CsCl-type cesium fluoride by DFT (r2SCAN) => density 5.25 g/cm³, cohesive energy 3.56 eV/atom; vs expt.: CsF (Fm-3m): density 4.64 g/cm³ (single crystal), cohesive energy 3.68 eV per atom (heats of formation)